AlAsB2P2 (Imm2), +0.5% (100) biaxial strain
functional: HSE
average volume per atom: 15.0 Å3/atom

Ca2O5W (C2/m), at the lattice parameters of Sr2WO5
functional: GGA-PBEsol
calculated bandgap: 2.16 eV

Al4Fe5Si (P4/mmm)
functional: optB86b-vdW
DOS within ~0.2 eV of E_F: 1.031 states/eV per atom
electron spin polarization in an energy window around E_F: -52.75 %
maximum local spin moment: 0.737 Bohr magnetons

CuHgNaSSe3Si (P1)
functional: r²SCAN
remark: without LO-TO splitting
highest-frequency Γ mode without LO–TO splitting: 485 1/cm

NiRu5 (P-6m2)
functional: r2SCAN-L
average volume per atom: 13.4 Å3/atom

Na2PSe4Tl (I-42m), at a pressure of 2 GPa
functional: HSE
calculated bandgap: 2.72 eV

Mo2S3Se (Pm)
functional: r2SCAN+rVV10
formation energy: -0.84 eV/atom

AgInSn2 (P4/mmm)
functional: PET-OMat-S (machine-learned potential)
remark: without LO-TO splitting
highest-frequency Γ mode without LO–TO splitting: 111 1/cm

LaNiSb (F-43m)
functional: HSEsol
calculated smallest direct gap: 1.427 eV

Mg3Nb2O8 (C2/m)
functional: HSE
lowest Γ-point phonon frequency excluding acoustic modes (imaginary reported as negative): 125.8 1/cm

S3SnTeTi (P3m1)
functional: r2SCAN+D3(BJ)
DOS within ~0.2 eV of E_F: 0.520 states/eV per atom

η-AuSn4 (Ccce), -1.6% uniaxial strain along [001]
functional: GGA-PBEsol
lowest Γ-point phonon frequency excluding acoustic modes (imaginary reported as negative): 32.45 1/cm

Sn2GeSi (Pmm2)
functional: PET-OMat-S (machine-learned potential)
shear modulus (VRH average): 28.42 GPa
Hill Young's modulus E_H: 71.18 GPa
Poisson's ratio from the Hill-averaged bulk and shear moduli: 0.252
calculated Vickers hardness (empirical relation): 4.291 GPa
speed of sound (longitudinal, polycrystalline): 4.200 km s⁻¹
shear sound speed (polycrystalline): 2.417 km s⁻¹

AlGa3Te6 (P1)
functional: GGA-PBEsol
remark: without LO-TO splitting
highest-frequency Γ mode without LO–TO splitting: 336 1/cm

Al2Pt4YZr (P-6m2)
functional: GGA-PBEsol
formation energy: -1.15 eV/atom

Mg4O8SiSn (I-4)
functional: HSE
calculated bandgap: 4.69 eV

Cu6In2N (Fm-3m)
functional: GGA-PBEsol
average volume per atom: 13.0 Å3/atom

Br3CsIn (Imm2), -1.5% (001) biaxial strain
functional: r²SCAN
a: 9.187 angstrom
unit-cell edge length b: 14.56 angstrom
unit cell dimension c: 6.571 angstrom
mass per unit volume: 3.682 g cm⁻³
mean nearest-neighbor separation: 2.792 angstrom
minimum first-shell distance around Cs: 3.622 angstrom

AsO4Ta (Pnc2)
functional: GGA-PBEsol
average volume per atom: 12.4 Å3/atom

As2Sb2S3Se3 (R3m)
functional: HSE06+D3(BJ)
m_e*: 0.29 mₑ

C2SbSc4Te (P-6m2)
functional: GGA-PBEsol
remark: without LO-TO splitting
highest-frequency Γ mode without LO–TO splitting: 514 1/cm

AsAuLa (I4_1md)
functional: SevenNet-l3i5 (machine-learned potential)
remark: without LO-TO splitting
highest-frequency Γ mode without LO–TO splitting: 162 1/cm

Al2GaN4Sc (Pm), -1.5% (100) biaxial strain
functional: r²SCAN
calculated bandgap: 3.63 eV

AgGaZn2 (R3m)
functional: r²SCAN
average volume per atom: 15.8 Å3/atom

CuS (F-43m)
functional: MACE-MPA-0 (machine-learned potential)
highest Gamma-point phonon wavenumber of the calculated cell: 279.2 1/cm

BiInO3 (R-3), at a pressure of 2 GPa
functional: GGA-PBEsol
remark: without LO-TO splitting
highest-frequency Γ mode without LO–TO splitting: 541 1/cm

In2O7Ti2 (C2/m), -1% (001) biaxial strain
functional: HSE06+BSE
lowest direct exciton binding energy: 0.682 eV
excitation energy of the lowest-lying bright excitonic state: 4.228 eV
n(589 nm) with excitonic effects: 2.163

TaW3 (Immm), +2% (001) biaxial strain
functional: r²SCAN
DOS within ~0.2 eV of E_F: 0.355 states/eV per atom
mean magnitude of the group velocity on the Fermi surface: 7.694 10⁵ m/s
strain-induced change in total energy: 18.38 meV per atom
⟨σ_∥⟩ (tension positive): 8.666 GPa

O5Sr3Zn2 (Immm)
functional: r²SCAN
highest Gamma-point phonon wavenumber of the calculated cell: 528.2 1/cm

bismuth selenide chloride (P6_3mc)
functional: GW (G0W0@PBEsol)
calculated smallest direct gap: 1.884 eV

RbGeP (R3m)
functional: DFT-LDA
second-order elastic constant C13: 19.68 GPa
second-order elastic constant C33: 85.09 GPa
second-order elastic constant C44: 26.17 GPa
Poisson's ratio from the Hill-averaged bulk and shear moduli: 0.229
speed of sound (longitudinal, polycrystalline): 4.378 km s⁻¹
shear sound speed (polycrystalline): 2.597 km s⁻¹

cubic tetranickel nitride, -1.2% (001) biaxial strain
functional: GGA-PBEsol
average volume per atom: 9.8 Å3/atom